DFT results

HSE06@PBE predicts that NaAsF6 [R-3] has a computed band gap Eg of 7.6 eV.

SevenNet-l3i5 (machine-learned potential) gives Mg2HfTiO6 [R3, No. 146] a Hill-averaged shear modulus GH of 79.57 GPa, an E_VRH of 205.1 GPa, a maximum phonon frequency at Γ (simulation cell) of 744.3 cm^-1, an energy relative to the composition-weighted average of MgTiO3 and MgHfO3 in their R3c forms of 13.60 meV atom⁻¹, a νH of 0.289 and an aggregate compressional wave velocity VP of 6.921 km s⁻¹.

HISS+SOC predicts that PtCu [P4/nmm, No. 129] (with the lattice vectors of PtAu) has a density of states N(E) averaged over approximately EF ± 0.2 eV of 0.411 states/eV per atom and a mean Fermi velocity ⟨vF⟩ of 7.387 10⁵ m/s.

WC gives La2Co2O3S2 [I4/mmm, No. 139] (remark: not the ground state) a density of states N(E) averaged over approximately EF ± 0.2 eV of 0.418 states/eV per atom, a spin polarization ratio near the Fermi energy of -46.45 % and a max. atomic spin moment ms of 2.351 μ_B.

HSE12s predicts that zinc-blende gallium mononitride [F-43m, No. 216] (+1.2% equibiaxial strain in (110)) has a computed band gap Eg of 3.0 eV. Experiment gives unstrained GaN (cubic, F-43m) a band gap of 3.23 eV (300 K).

PET-MAD-S 1.6 (machine-learned potential) predicts that Ba3SrPt2I2 [Pm, No. 6] has a Hill-averaged shear modulus GH of 12.31 GPa, an E_VRH of 32.34 GPa, a maximum phonon frequency at Γ (simulation cell) of 130.6 cm^-1, an energy relative to the composition-weighted average of Sr2PtI and Ba2PtI in their P21/m forms of -7.326 meV atom⁻¹, a νH of 0.313 and an aggregate compressional wave velocity VP of 2.611 km s⁻¹.

rMS-RPBEl gives Co2Cd2Ge [P-3m1, No. 164] an atomic volume of 16 Å^3/atom.

HSE06+D3 gives InSiTe3 [P-31m, No. 162] (+2.4% biaxial strain parallel to (0001), zero out-of-plane strain) a computed direct band gap of 1.319 eV, a ΔE vs. the undeformed cell of 10.91 meV atom⁻¹ and a mean in-plane stress σ∥ (positive = tensile) of 2.215 GPa.

hybrid DFT (HSE06) gives V2SSe2Te [P3m1, No. 156] (remark: doubtful: it includes the strain energy of another functional's geometry) a ΔEf of -0.8 eV atom⁻¹.

DFT-PBEsol gives AgCoSeS [Cm, No. 8] a computed band gap Eg of 0.0 eV.

PET-OMat-S (machine-learned potential) predicts that AlTe [Fm-3m] (on the lattice of GaTe) (remark: without LO-TO splitting) has a highest Γ-point phonon frequency of 117 cm^-1.

LDA (VWN) predicts that TaMoCo6 [P-6m2, No. 187] has a density of states N(E) averaged over approximately EF ± 0.2 eV of 1.024 states/eV per atom.

DFT (LDA) predicts that AgAlTe2 [I-42d] (+1.6% biaxial strain in the (110) plane) has a computed band gap Eg of 0.9 eV. As measured, unstrained AgAlTe2 (I-42d) has a band gap of 2.27 eV.

HSEsol gives zinc tin diphosphide [P-4m2, No. 115] (-1% equibiaxial strain in (001)) a computed direct band gap of 1.364 eV. Measurements on unstrained ZnSnP2 (chalcopyrite, I-42d) find a band gap of 1.45 eV.

DFT-PBEsol predicts that BeAgVO4 [I-4, No. 82] has an electron effective mass of 1.80 m₀.

DFT-PBEsol gives W2MoSiC4 [P3m1, No. 156] (remark: without LO-TO splitting) a highest Γ-point phonon frequency of 778 cm^-1.

rVV10 gives AsSeCl [P21/m, No. 11] an electron effective mass of 0.28 m₀.

MACE-MPA-0 (machine-learned potential) predicts that InAl2AsSb2 [P3m1] has an elastic tensor component C44 of 19.27 GPa, a νH of 0.305, an empirical Vickers hardness estimate of 3.307 GPa, an aggregate compressional wave velocity VP of 4.139 km s⁻¹, a transverse wave speed cT in a polycrystalline solid of 2.192 km s⁻¹ and an elastic-constant Debye temperature TD of 235.8 K.

DFT-PBEsol gives Sr3Ca3SiS8 [R-3m] an electron effective mass of 0.39 m₀.

hybrid DFT (HSE06) predicts that PbTiF6 [Fm-3m] (+3% uniaxial strain along [001]) has a computed direct band gap of 5.580 eV.

optB86b-vdW gives Sc4As3Se [Cmmm, No. 65] (remark: doubtful: it includes the strain energy of another functional's geometry) a ΔEf of -1.5 eV atom⁻¹.

EAM (force field) predicts that L12 TiPt3 [Pm-3m, No. 221] ([111] axis strained uniaxially by +2%) has a ΔE vs. the undeformed cell of 2.974 meV atom⁻¹ and a tension-positive uniaxial stress of 2.928 GPa.

PBEsol+DMFT predicts that Cr2SiMoC4 [P3m1, No. 156] (with the lattice vectors of Ti2SiMoC4) has a maximum long-time d-shell magnetic moment in the paramagnetic phase of 1.963 μ_B and a maximum short-time (τ = 0) d-shell moment of 2.579 μ_B.

DD-RSH-CAM gives CuGaSnSe4 [I-4, No. 82] a computed direct band gap of 1.656 eV.